Compound, Symmetry, Functional, Remark, Result
In6BSb7, R3, PBEsol+D3(BJ), doubtful: it includes the strain energy of another functional's geometry, formation energy 0.11 eV/atom
BiGaTe₂, P1̄, r2SCAN, -, formation energy -0.11 eV/atom
Ni₃CoMn₂, Cmmm, PBEsol, -, computed band gap 0.00 eV
Ni₄PdCo₂Ru, P4̄m2, r2SCAN, doubtful, volume 11.8 Å³/atom